At the PBEsol ΔSCF on r2SCAN geometries level, a Hf atom (bonded to 5 O at 1.99 to 2.21 Å and 1 N at 2.17 Å; bonded to the added O; 2.2 Å into the monoclinic HfO2(010) from the electrode's outer plane) at interstitial O (2.1 Å into the monoclinic HfO2(010) from the electrode's outer plane) in a stack of monoclinic HfO2(010) sandwiched between TiN(001) electrodes (remark: atoms' shifts narrowly missed their lab check; one small model of the interface; the stack has a lower, rebuilt form; includes a wider rearrangement of the stack; atoms move off their sites; without the defect, a final state screened by an electron from the metal, up to 1 eV under the poorly screened one; a final state screened by an electron from the metal, up to 1 eV under the poorly screened one; the frozen core made Hf's shifts 21% too large in test molecules) shows a ΔBE (Hf 4f, same atom, with defect minus without) of -0.69 eV, a ΔEB^initial(Hf 4f) vs. the same atom without the defect of -0.83 eV and a final-state contribution to the Hf 4f core-level shift relative to the same atom without the defect of 0.14 eV.
At the PBEsol ΔSCF on HSE06 geometries level, a Hf atom (bonded to 7 O at 2.06 to 2.27 Å; 5.8 Å into the amorphous HfO2 from the interface) in a stack of amorphous HfO2 on amorphous Al2O3 (remark: atoms' shifts narrowly missed their lab check; one small model of the interface; the frozen core made Hf's shifts 21% too large in test molecules) shows a ΔEB(Hf 4f) referenced to the average line position inside the a-HfO2 layer of 0.13 eV, an initial-state contribution to the Hf 4f core-level shift relative to the mean line inside the amorphous HfO2 of 0.14 eV and a Hf 4f binding-energy shift due to final-state effects (reference: average line inside the amorphous HfO2 film) of -0.01 eV.
According to HSE06 ΔSCF on r2SCAN geometries, interstitial Ir in monoclinic hafnium dioxide (P2_1/c) (charge +3, atom: Hf with 7 O at 2.03 to 2.29 Å and 1 Ir at 2.60 Å, 2.6 Å from the defect) (remark: such values missed their lab check, which had only other elements; the frozen core may make Hf's shifts 10 to 20% too large) has a Hf 4f core-level binding energy shift from the defect-free crystal of 0.50 eV.
According to r2SCAN ΔSCF on HSE06 geometries, a Hf atom (bonded to 5 O at 1.94 to 2.32 Å and 1 Zr at 3.38 Å; 1.8 Å from the defect's centre; 1.5 Å into the orthorhombic Hf0.5Zr0.5O2 from the interface) at an O vacancy (charge -2; 1.8 Å into the orthorhombic Hf0.5Zr0.5O2 from the interface) in a stack of (100)-oriented orthorhombic Hf0.5Zr0.5O2 on amorphous SiO2 (remark: atoms' shifts narrowly missed their lab check; one small model of the interface; the alloy is an ordered stand-in; the frozen core made Hf's shifts 21% too large in test molecules) has a core-level Hf 4f binding-energy shift (relative to the mean line inside the orthorhombic Hf0.5Zr0.5O2 without the defect) of -1.95 eV.
According to PBEsol ΔSCF on HSE06 geometries, a Hf atom (bonded to 5 O at 2.05 to 2.23 Å and 1 Si at 2.75 Å; 2.0 Å from the defect's centre; 1.2 Å into the monoclinic HfO2 from the interface) at an O vacancy (charge -1; spin moment 1 μB; 0.5 Å into the monoclinic HfO2 from the interface) in a stack of monoclinic HfO2(001) film on an amorphous SiO2 substrate (remark: atoms' shifts narrowly missed their lab check; one small model of the interface; the mean of any spin-split line; the frozen core made Hf's shifts 21% too large in test molecules) has a ΔBE (Hf 4f, same atom, with defect minus without) of -1.67 eV.
At the HSE06 ΔSCF on r2SCAN geometries level, Sr on the Hf site in monoclinic HZO (Pc) (polar orthorhombic phase, Hf and Zr in alternate (001) planes, charge -2, atom: Hf with 7 O at 1.96 to 2.28 Å, 3.8 Å from the defect) (remark: such values missed their lab check, which had only other elements; the frozen core may make Hf's shifts 10 to 20% too large) shows a Hf 4f core-level binding energy shift from the defect-free crystal of -0.45 eV.
At the HSE06 ΔSCF level, a Hf atom (bonded to 6 O at 1.98 to 2.16 Å; 1.9 Å into the amorphous HfO2 from the interface) in a stack of HfO2/GaAs(001) stack (Ga-terminated substrate) (remark: atoms' shifts narrowly missed their lab check; one small model of the interface; the frozen core made Hf's shifts 21% too large in test molecules) shows a ΔEB(Hf 4f) referenced to the average line position inside the a-HfO2 layer of -0.38 eV.
According to r2SCAN ΔSCF, a Hf atom (bonded to 6 O at 1.95 to 2.74 Å and 1 F at 2.23 Å; bonded to the added F; 3.2 Å into the orthorhombic Hf0.5Zr0.5O2 from the electrode's outer plane that the polarization points away from) at F on O's site (1.9 Å into the orthorhombic Hf0.5Zr0.5O2 from the electrode's outer plane that the polarization points away from) in a stack of W(001)/o-Hf0.5Zr0.5O2/W(001) heterostructure with excess O at an areal density of 6.0 nm⁻² (remark: atoms' shifts narrowly missed their lab check; one small model of the interface; the stack has a lower, rebuilt form; the frozen core made Hf's shifts 21% too large in test molecules) has a ΔBE (Hf 4f, same atom, with defect minus without) of 0.01 eV.
At the PBEsol ΔSCF on HSE06+D3(BJ) geometries level, a Hf atom (bonded to 7 O at 2.01 to 2.28 Å and 1 H at 2.27 Å; bonded to the added H; 5.7 Å into the amorphous HfO2 from the interface) at interstitial H (charge +1; 3.7 Å into the amorphous HfO2 from the interface) in a stack of amorphous HfO2 on monolayer MoS2 (remark: atoms' shifts narrowly missed their lab check; one small model of the interface; the frozen core made Hf's shifts 21% too large in test molecules) shows a Hf 4f binding energy shift relative to the average inside the defect-free amorphous HfO2 of 0.36 eV, a Hf 4f initial-state shift with respect to the average binding energy in the interior of the amorphous HfO2 without the defect of 0.39 eV and a screening contribution to the Hf 4f binding-energy shift with respect to the average inside the a-HfO2 without the defect of -0.03 eV.
At the HSE06 ΔSCF level, a Hf atom (bonded to 6 O at 2.01 to 2.28 Å; 4.3 Å into the amorphous HfO2 from the interface) in a stack of HfO2/InAs(001) stack (In-terminated substrate) (remark: atoms' shifts narrowly missed their lab check; one small model of the interface; the frozen core made Hf's shifts 21% too large in test molecules) shows a ΔEB(Hf 4f) referenced to the average line position inside the a-HfO2 layer of 0.17 eV.
According to PBEsol ΔSCF on HSE06 geometries, a Hf atom (bonded to 4 O at 1.95 to 2.01 Å and 1 F at 2.30 Å; bonded to the added F; 1.4 Å into the amorphous HfO2 from the interface) at an O vacancy with added F (charge +1; 0.8 Å into the amorphous InGaZnO4 from the interface) in a stack of amorphous InGaZnO4 with an amorphous HfO2 overlayer (remark: atoms' shifts narrowly missed their lab check; one small model of the interface; includes a wider rearrangement of the stack; atoms move off their sites; the frozen core made Hf's shifts 21% too large in test molecules) has a ΔBE (Hf 4f, same atom, with defect minus without) of 0.30 eV, a ΔEB^initial(Hf 4f) vs. the same atom without the defect of 0.27 eV and a final-state contribution to the Hf 4f core-level shift relative to the same atom without the defect of 0.03 eV.
At the HSE06 ΔSCF level, a Hf atom (bonded to 7 O at 2.05 to 2.37 Å; 1.4 Å into the amorphous HfO2 from the interface) in a stack of amorphous HfO2 on amorphous In3GaZn2O8 (remark: atoms' shifts narrowly missed their lab check; one small model of the interface; the frozen core made Hf's shifts 21% too large in test molecules) shows a ΔEB(Hf 4f) referenced to the average line position inside the a-HfO2 layer of 0.22 eV.